Compound  Symmetry  Theory  Volume [Å³ per atom]
Ga7AlAs8  F-43m, no. 216  hybrid DFT (HSE06)  22.9
Ru2Al3  I4/mmm, no. 139  DFT (r2SCAN)  13.6